According to PBEsol, ZrFe₂Sb (P6₃/mmc) (remark: not the ground state) has a transverse acoustic velocity v_T in polycrystalline form of 2.943 km/s and a θ_D from the mean sound velocity of 391.6 K.
At the PBEsol level, Ba₂SrMgS₄ (P2/m) shows a transverse acoustic velocity v_T in polycrystalline form of 2.601 km/s and a θ_D from the mean sound velocity of 288.7 K.
At the MACE-MPA-0 (machine-learned potential) level, HfTiZr2O2 (Cm) shows a transverse acoustic velocity v_T in polycrystalline form of 3.032 km/s and a θ_D from the mean sound velocity of 409.5 K.
At the PBEsol level, PbZn3S2Se2 (Cmm2) shows a transverse acoustic velocity v_T in polycrystalline form of 1.581 km/s and a θ_D from the mean sound velocity of 186.1 K.
At the PBEsol level, CaLa₂IrO₆ (R-3) shows a transverse acoustic velocity v_T in polycrystalline form of 2.417 km/s and a θ_D from the mean sound velocity of 339.4 K.
At the r2SCAN level, Si₃Ge₂Sn (I-4m2) shows a transverse acoustic velocity v_T in polycrystalline form of 3.567 km/s and a θ_D from the mean sound velocity of 412.6 K.
At the PET-OMat-S (machine-learned potential) level, SrAu₂ZnSn (C2) shows a transverse acoustic velocity v_T in polycrystalline form of 1.112 km/s and a θ_D from the mean sound velocity of 129.9 K.
According to r2SCAN, Mg₃SeTe₂ (P-3m1) has a transverse acoustic velocity v_T in polycrystalline form of 2.810 km/s and a θ_D from the mean sound velocity of 319.9 K.
According to SevenNet-l3i5 (machine-learned potential), Ag₂GeS₃ (Cc) has a transverse acoustic velocity v_T in polycrystalline form of 1.661 km/s and a θ_D from the mean sound velocity of 196.2 K.
According to r2SCAN, Ba3CaTi4O10 (I4/mmm) has a transverse acoustic velocity v_T in polycrystalline form of 3.782 km/s and a θ_D from the mean sound velocity of 519.2 K.
At the PBEsol level, Mg₂GdAg (I4/mmm) shows a transverse acoustic velocity v_T in polycrystalline form of 1.869 km/s and a θ_D from the mean sound velocity of 224.6 K.
At the PBEsol level, NaLiSe (Cmme) shows a transverse acoustic velocity v_T in polycrystalline form of 1.830 km/s and a θ_D from the mean sound velocity of 207.3 K.
At the r2SCAN level, SrH₂F₄ (Fddd) shows a transverse acoustic velocity v_T in polycrystalline form of 2.216 km/s and a θ_D from the mean sound velocity of 321.9 K.
According to PBEsol, FeNiSi (P6₃/mmc) has a transverse acoustic velocity v_T in polycrystalline form of 2.928 km/s and a θ_D from the mean sound velocity of 445.7 K.
According to SevenNet-l3i5 (machine-learned potential), WMo₂CrC₄ (Cm) has a transverse acoustic velocity v_T in polycrystalline form of 3.945 km/s and a θ_D from the mean sound velocity of 608.6 K.
At the PBEsol level, Cs₂LiMnH₆ (P-3m1) shows a transverse acoustic velocity v_T in polycrystalline form of 1.728 km/s and a θ_D from the mean sound velocity of 228.1 K.
At the r2SCAN level, Co3Pt4Cu5 (P3m1) shows a transverse acoustic velocity v_T in polycrystalline form of 2.268 km/s and a θ_D from the mean sound velocity of 323.2 K.
According to HSE12, CdSbS2Cl (C2/m) has a transverse acoustic velocity v_T in polycrystalline form of 1.961 km/s and a θ_D from the mean sound velocity of 222.5 K.
At the PET-OMat-S+D3(BJ) (machine-learned potential) level, Cs₄Ca₄AsPSb₂ (Aem2) shows a transverse acoustic velocity v_T in polycrystalline form of 1.603 km/s and a θ_D from the mean sound velocity of 157.7 K.
At the PBEsol level, Cr₄Zn₂CAs (P-3m1) shows a transverse acoustic velocity v_T in polycrystalline form of 3.542 km/s and a θ_D from the mean sound velocity of 514.3 K.
At the r2SCAN level, VTi₂Si₂C₅ (P3m1) shows a transverse acoustic velocity v_T in polycrystalline form of 4.409 km/s and a θ_D from the mean sound velocity of 649.0 K.
According to HSE06, CuIrNiAl (Pmmm) has a transverse acoustic velocity v_T in polycrystalline form of 2.806 km/s and a θ_D from the mean sound velocity of 404.2 K.
According to r2SCAN, AlAsO4 (C2221) has a transverse acoustic velocity v_T in polycrystalline form of 2.873 km/s and a θ_D from the mean sound velocity of 373.5 K.
At the MACE-MPA-0 (machine-learned potential) level, ZrTaCSn (P3m1) (P3m1 order with 33% unlike pairs) shows a transverse acoustic velocity v_T in polycrystalline form of 2.913 km/s and a θ_D from the mean sound velocity of 376.7 K.